Task: estimate the r²SCAN+rVV10 result for a surface Zn atom (bonded to 3 S, and to N of the adsorbate; 0.2 Å below the adsorbate-free surface's top heavy atom) beside intact adsorbed aniline on bare zinc-blende ZnS(110) (adsorbed at a surface density of 0.82 × 10¹⁴ per cm²).
Answer: shortest bond length Zn-S 2.29 Å, longest bond length Zn-S 2.33 Å and bond length Zn-N (to the adsorbate) 2.17 Å